Crystal	Symmetry	Case	Functional	Work function [eV]
MnFe4Ga	P-1	(12-2) surface	DFT (r2SCAN)	4.56
cubic LaMgCo₄(1 1 0)	No. 216	-	DFT (r2SCAN)	3.18
orthorhombic LuTa₂C₃(0 0 1)	No. 71	-	DFT (r2SCAN)	3.31
ThMnAs2	P-3m1	(01-11) surface	DFT (r2SCAN)	3.85
monoclinic NiTi₂S₄(1 0 1)	No. 12	-	DFT (r2SCAN)	4.77
trigonal Pt₂Ti₅N₄(0001)	No. 164	-	DFT (LDA)	4.81
MnAuSe2	P63/mmc	(11-20) surface	DFT (r2SCAN)	5.21
cubic Nb₃Ag(2 1 0)	No. 223	-	DFT (r2SCAN)	4.09
hexagonal TlBi₂(11-20)	No. 191	-	r2SCAN+rVV10	3.88
BaNi2P4	Cccm	(100) surface, no spin	DFT (r2SCAN)	3.83
trigonal MgAl₂Ge₂(10-10)	No. 164	-	DFT (r2SCAN)	3.57
AgZnAl	P-3m1	(10-11) surface	DFT (r2SCAN)	4.30